Crystal, Space group, System, Functional, Remark, Incompressibility [GPa]
Cu3Mg, Pm-3m, -, PBEsol, -, 113
CaPbHgO2Cl2, Cm, -, r2SCAN, -, 48
V6NiGe, Pm-3, -, SevenNet-l3i5 (machine-learned potential), -, 182
Zr3Ga3Al2, Pmmm, -, r2SCAN, -, 106
Cu2MnSiS3Se, Cm, in the Cu2CdSiS3Se lattice, r2SCAN, -, 65
Cu3S2Se, R3m, -, HSE06, -, 78
Fe3Pt2Co5, P4/mmm, -, SevenNet-l3i5 (machine-learned potential), -, 204
Nb2W3Sn, Cmmm, -, PET-OMat-S (machine-learned potential), -, 208
InS, Fm-3m, at 1.5 GPa, r2SCAN, -, 73
Au2AgCu2Ga2, C2/m, -, PET-OMAD-S (machine-learned potential), -, 118
SrAgSn, P-62m, -, r2SCAN, -, 47
BeZn6S7, R3m, -, PET-OMat-S (machine-learned potential), -, 71
K3NbSe2Te2, Fmm2, -, PET-OMat-S (machine-learned potential), -, 13
V2CrTi, P4/mmm, -, r2SCAN, -, 182
ordered MgS0.25Te0.75, R3m, -, MACE-MPA-0 (machine-learned potential), -, 43
Sr2RuPbO6, P4/mmm, -, SevenNet-l3i5 (machine-learned potential), -, 122
Cs2KVBr6, Fm-3m, -, MACE-MPA-0 (machine-learned potential), -, 13
In2GaBAs4, I-42m, -, PET-OMAD-S (machine-learned potential), -, 68
La5CSe4, I4, -, PBEsol, -, 76
SrCuPb, P63/mmc, -, PET-OMAD-S (machine-learned potential), doubtful: it relaxed to a cell whose proportions differ from the given one's by over 8%, 35
CsPO2, P3121, -, PBEsol, -, 14
In2ZrC, P63/mmc, -, r2SCAN, -, 96
V2Ir3Cd, P4/mmm, -, PET-OMAD-S (machine-learned potential), -, 223
LaFe2Si, P63/mmc, -, PET-OMat-S (machine-learned potential), -, 94
Pt5Sn2, P4/mmm, -, r2SCAN, -, 193
In2B2PSb3, P-4m2, -, PBEsol, -, 72
In2Al6As7P, P3m1, -, PET-OMat-S (machine-learned potential), -, 64
TiTaMoIr, F-43m, -, r2SCAN, -, 248
Al3NiRh, P3m1, -, HSE06, -, 149
ordered MgS0.5Se0.5, P3m1, -, PBEsol, -, 53
Zr6CBi, R-3, -, r2SCAN, -, 109
In6BAs7, R3m, -, PET-MAD-S 1.6 (machine-learned potential), -, 58